First-principles data

[ωB97X-D3(BJ)] gaseous InH(OtBu)⁻, singlet, anion of: (tert-butoxo)hydridoindium: r(In-H) (center to ligand) = 1.911 Å, indium–oxygen distance = 2.131 Å, H–In–O interatomic angle = 97 degrees
[ωB97M-V//ωB97X-D3(BJ)] splitting of Mo(CO)₄(PH₃)⁺ in vacuum into neutral Mo(CO)₃(PH₃) and the CO cation (remark: not checked against measurements; far from the other functionals): dissociation energy at 0 K = 8.40 eV
[HSE06 ΔSCF on r2SCAN+rVV10 geometries] p(2×2) asymmetric-dimer reconstruction of clean Si(100), Si atom (in C3H9OSi; bonded to O and 3 C) of reacted SiMe3(OMe) (split into C3H9OSi (on Si) and CH3 (on Si)), coverage = 0.85/nm2 (remark: not checked against measurements; other products may be lower): core-level Si 2p3/2 binding-energy shift (relative to Si bonded to O and 3 C in gaseous SiMe3(OMe)) = -0.38 eV
[optB88-vdW//rev-vdW-DF2] reaction AlCpCl* → Al(Cp)* + Cl* on Al/Rh-terminated RhAl(110) (remark: the same calculation in rev-vdW-DF2 missed its lab check): Ea from the adsorbed reactant = 0.47 eV
[DFT (PBEsol)] hafnium disilicide (Cmcm, orthorhombic), V_Si (remark: the same calculation in r2SCAN missed its lab check on diffusion in compounds): activation energy for diffusion along c (formation + migration), stoichiometric crystal at 300 °C = 1.17 eV
[one-shot HSE06 on r2SCAN+rVV10 orbitals and geometries] freestanding (010)-oriented monoclinic HfO₂ (P21/c) thin film with a thickness of 6 cation layers, in-plane lattice: relaxed, reference area: as cut, surfaces: bare (remark: this method missed its lab check; the k-mesh can miss a band edge): ionisation energy I from bulk Ev (mean of top and bottom faces) = 8.98 eV
[DFT (r2SCAN)] O vacancy near the interface of HfO₂/SiO₂ on the (110) surface of Si, amorphous HfO₂ side of the first SiO₂/HfO₂ boundary, interface 2, depth 3.5 Å, site coordinated to 3 Hf (remark: one site in one model; shallow levels aren't counted; the defect moves or rebonds away from this site; a lower structure may be missing): single stable charge state over the full range of EF in the Si gap = 2 e
[ωB97X-D3(BJ)] gas-phase reaction Ru(C6H6) + Si(OH)(NH2)3 → RuH(OSi(NH2)3)(C6H6), second reactant: a molecular model of a silanol on nitride; surface modeled: silicon nitride: r(H···O) in the product (cleaved bond) = 2.42 Å, Mayer bond order of the broken H-O bond in the product = 0.03, interatomic distance R(Ru-H) of the newly created bond in the product = 1.60 Å, Ru-H Mayer BO (bond formed, product) = 0.92, interatomic distance R(Ru-O) of the newly created bond in the product = 1.94 Å, Ru-O Mayer BO (bond formed, product) = 0.69
[r2SCAN-D4//PBE0-D3(BJ)] the gas-phase reaction Sb(SH)3 → Sb(SH)2 + SH (remark: not checked against measurements): bond dissociation energy at 298 K (as an enthalpy) = 245.1 kJ/mol
[r2SCAN+rVV10] bare Mo(110) surface, reaction Mo(NtBu)2(NMe2)2 → C12H29MoN4* + H* (by C-H scission; Mo(NtBu)2(NMe2)2 = bis(tert-butylimido)bis(dimethylamido)molybdenum), surface cell area 1.54 nm² (remark: this method missed its lab check on barriers; a lower path may exist): surface reaction barrier starting from the adsorbed state = 0.81 eV, transition-state energy relative to the separated reactants = -4.49 eV
[r2SCAN+rVV10] Al,Ga-codoped t-Hf₀.₅Zr₀.₅O₂ (P42/nmc) with 6.25% Al and 6.25% Ga on the cation sublattice and 3.12% of O sites vacant for charge compensation, fully relaxed, single Hf₁₄Zr₁₄Al₂Ga₂O₆₂ SQS (remark: the tetragonal cell is distorted, and is tetragonal only on average): average Bader charge of Al = 2.59 e, average Bader charge of Hf = 2.73 e, average Bader charge of Zr = 2.69 e, average Bader charge of Ga = 1.96 e, average Bader charge of O = -1.37 e
[r2SCAN+rVV10 with PBEsol's Born charges and ε∞] La-doped rutile TiO₂ with 2 La replacing Ti and 1 O vacancy per 8 formula units, fully strained single-domain (101) epilayer on MoO₂, lowest-energy configuration sampled, SG P1, axes as in ideal rutile, at 0 K and constant strain (remark: this method missed its lab check; the rutile cell is probably only metastable; the rutile cell is partly reconstructed; for one orientation of the dopants; undoped rutile TiO2 comes out much too soft): large-signal εr (E ⊥ film plane, ±1 MV/cm) = 30.6, electric-field-induced polarisation normal to the film plane at 1 MV/cm = 2.62 μC/cm², out-of-plane Wst at 1 MV/cm = 1.31 J/cm³
[DFT (r2SCAN)] CaPdPb (Pnma, orthorhombic), crystal structure from r2SCAN, cell edges b, a, c in order of increasing length: G/A (ballistic) across (001) = 0.389 ×10¹⁵ S/m², G/A (ballistic) across (100) = 0.311 ×10¹⁵ S/m², G/A (ballistic) across (010) = 0.377 ×10¹⁵ S/m², G/A (ballistic) across (110) = 0.360 ×10¹⁵ S/m², G/A (ballistic) across (101) = 0.371 ×10¹⁵ S/m², G/A (ballistic) across (011) = 0.396 ×10¹⁵ S/m²
[r2SCAN+rVV10] Si₄₀O₄₀N₁₈C₁₀H₁₄ model of amorphous SiOCN with 11 at.% hydrogen, one CO2 molecule, at one cell's bottleneck, in a ring of 8 Si, 2 C, 1 N and 5 O atoms, centred 1.86 Å from the nearest atom of the undisturbed glass, closest contact C to H 2.35 Å, at the transition state (remark: the glass is a bond-switching model; for the intact gas, which may also react with the glass): harmonic vibrational frequency of the guest's highest mode with the glass atoms frozen = 2390 cm⁻¹, 2nd highest harmonic frequency of the guest (host atoms fixed) = 1340 cm⁻¹, 3rd largest harmonic wavenumber of the guest species with the host immobilized = 620 cm⁻¹, 4th highest guest harmonic frequency in the frozen-host approximation = 560 cm⁻¹, 5th highest guest harmonic frequency in the frozen-host approximation = 280 cm⁻¹, 6th highest guest harmonic frequency in the frozen-host approximation = 270 cm⁻¹
[transition-state theory on optB88-vdW//r2SCAN+rVV10] amorphous Al₂O₃ film surface with an areal OH density of 7.2/nm², reaction [C2H3O2]* + Mo(CO)6 → [C2H3O2]Mo(CO)5* + CO at a full inhibitor layer of acetic acid (bound by AcOH + OH* → C2H3O2* + H2O; 5.4 per nm²), less one molecule per cell,, supercell area 1.11 nm², p_gas = 10 Pa (remark: not checked against measurements; one patch of a glass that a learned potential made; the reference layer relaxed to a lower form; the slab has a lower form; with estimated vibrations): Ea(from adsorbed state, 250 °C) in the Arrhenius rate law = 1.19 eV, log10 of the first-order rate constant for reaction of the adsorbed species, in s⁻¹, at 250 °C = 0.7, lg(k_rev/s⁻¹), T = 250 °C = 8.8, log10 of the reaction probability at 250 °C = -8.3
[r2SCAN-D4//ωB97X-D3(BJ)] gas-phase dissociative ionization e⁻ + IrMeCl2 → IrCl2 + CH3⁺ + 2 e⁻ (remark: not checked against measurements): reaction threshold energy from thermochemistry at 0 K = 12.51 eV